Simulation summary

Within PBEsol on HSE06 geometries, a Se–Se defect pair (SeSi–SeSi) in diamond cubic Si (charge +1, spin 1/2, about D3d symmetry, nucleus: Se with 3 Si at 2.40 Å, part of the defect, 2.4 Å from the atom with the most spin, mean of 2 alike) (remark: probably depends on the cell's size; sensitive to the k-mesh; the isotropic part lacks core polarization; in a test radical the isotropic part was over 25% off the all-electron value) is found to have an isotropic ⁷⁷Se hyperfine coupling a of 486 MHz and an axial ⁷⁷Se hyperfine coupling b (A∥ = a + 2b) of 2.13 MHz.
Within DD-PBE0 on HSE06 geometries, a Se-for-O substitution (SeO) in monoclinic HfO₂ (charge +1, spin 1/2, on the O site with 3 Hf at a mean 2.08 Å, about C1 symmetry, nucleus: Se with 2 O at 2.44 to 2.55 Å and 4 Hf at 2.49 to 2.91 Å, part of the defect and with the most spin) (remark: this charge is never the stable one; the isotropic part lacks core polarization) is found to have an isotropic ⁷⁷Se hyperfine coupling a of -6.28 MHz and an axial ⁷⁷Se hyperfine coupling b (A∥ = a + 2b) of 321 MHz.